Calculated properties

hexagonal AgBaBi (P6_3/mmc) / r2SCAN+rVV10 / axial thermal expansivity (1/a)(da/dT) at 300 K 14.6 ppm/°C / linear thermal expansion coefficient αb at 300 K 14.6 ppm/°C / coefficient of thermal expansion (CTE) in the c direction at 300 K 14.4 ppm/°C
hexagonal Ru7W (P-6m2) / DFT (r2SCAN) / axial thermal expansivity (1/a)(da/dT) at 300 K 4.9 ppm/°C / linear thermal expansion coefficient αb at 300 K 4.9 ppm/°C / coefficient of thermal expansion (CTE) in the c direction at 300 K 8.4 ppm/°C
tetragonal yttrium dicarbide / DFT (r2SCAN) / axial thermal expansivity (1/a)(da/dT) at 300 K 13.2 ppm/°C / linear thermal expansion coefficient αb at 300 K 13.2 ppm/°C / coefficient of thermal expansion (CTE) in the c direction at 300 K 4.1 ppm/°C [measured: linear thermal expansion coefficient = 11.1 10⁻⁶/K (298 K), linear thermal expansion coefficient = 7 10⁻⁶/K (293 to 1273 K)]
rhombohedral Ba2O16Zr7 (R-3) / DFT (r2SCAN) / axial thermal expansivity (1/a)(da/dT) at 300 K 7.6 ppm/°C / linear thermal expansion coefficient αb at 300 K 7.6 ppm/°C / coefficient of thermal expansion (CTE) in the c direction at 300 K 7.1 ppm/°C